DFT results

formula & symmetry & functional & result \\
\hline
Ca$_{2}$AgAuTi$_{4}$O$_{12}$ & P4$_{2}$/nmc, no. 137 & r2SCAN & ρ 5.77 g/cm3; energy relative to competing phases 47 meV atom⁻¹; cohesive energy 5.89 eV/atom \\
FeIn & P4/mmm, no. 123 & r2SCAN & ρ 8.54 g/cm3; energy relative to competing phases 236 meV atom⁻¹; cohesive energy 3.30 eV/atom; D(E$_{F}$) 0.11 per eV per atom \\